- Pd<sub>3</sub>RhSb<sub>2</sub> (No. 72): DFT (r2SCAN) Fermi-level DOS including spin-orbit effects 0.43 per eV per atom
- C12H10N2S2Sn (P-1): r2SCAN+rVV10 effective mass of holes in a direction inclined at 4° to [10−1] 3.4 m0, effective hole mass at 25 degrees from the direction perpendicular to the a–c plane 10 m0
- Cd<sub>2</sub>SrP<sub>2</sub> (No. 164): r2SCAN shifted to the HSE06 gap refractive index at 589 nm (E ⊥ c) 3.63, real part of the refractive index for E ∥ c at 589 nm 3.51
- ZnCe<sub>2</sub>BaN<sub>4</sub> (No. 63): DFT (r2SCAN) main component V<sub>zz</sub> of the EFG tensor at Zn -3.78 ×10²¹ V/m², Zn-site field-gradient asymmetry parameter 1, abs(C<sub>Q</sub>) for Zn 11.1 MHz, highest Zn NQR frequency 2.95 MHz
- Bi<sub>3</sub>La<sub>3</sub>Ca<sub>2</sub> (No. 193): r2SCAN+rVV10 shear modulus μ 25.9 GPa, E 65.7 GPa, Poisson's ratio 0.27, D<sub>calc</sub> 7.06 g/cm3, K 46.6 GPa, A^U 0.31
- delta-calcium tellurite: r2SCAN+rVV10 closest Te–O contact distance 1.86 Å, closest Ca–O contact distance 2.29 Å
- Sc6RhZn5 (Cmmm): DFT (r2SCAN) C<sub>11</sub> 166 GPa, C<sub>12</sub> 32.4 GPa, C<sub>13</sub> 71.3 GPa, C<sub>22</sub> 173 GPa, C<sub>23</sub> 68.8 GPa, C<sub>33</sub> 130 GPa
- Sr<sub>2</sub>SnO<sub>9</sub>P<sub>2</sub> (No. 15): DFT (r2SCAN) hydrostatic pressure coefficient of the energy gap 75.1 meV/GPa, theoretical band gap volume deformation potential -7.68 eV, theoretical dE_g^dir/d ln V -7.78 eV, K 102 GPa